Simulation summary

formula  space group  system  theory  remark  result
cubic Pt3Rh  Pm-3m, cubic  under 6 GPa pressure  vdW-DF-C09  -  lowest ω_opt(Γ) (< 0 if imaginary) 144.3 cm^-1
triclinic Cd2Zn4SeS5  P1, triclinic  +2% strain applied along the [001] axis  DFT-PBEsol  without LO-TO splitting  ω_max(Γ) 321 cm^-1
rhombohedral In5N2PAs2  R3m, rhombohedral  -  DFT-PBEsol  without LO-TO splitting  ω_max(Γ) 506 cm^-1
orthorhombic YCo2B2  Fddd, orthorhombic  -  SevenNet-l3i5 (machine-learned potential)  without LO-TO splitting  ω_max(Γ) 692 cm^-1